Computed values

Ti3FeB5 (space group Amm2) | r2SCAN | calculated band gap: 0.00 eV
monoclinic Ba₂SiO₆C (space group P2₁) | HSE06 | calculated minimum direct band gap: 6.78 eV
Co2B2O5 (space group P-1) | r²SCAN+U | calculated band gap: 3.36 eV
K2Ni3O4 (space group R-3m) | r²SCAN+rVV10 | volume per atom: 14.3 A^3/atom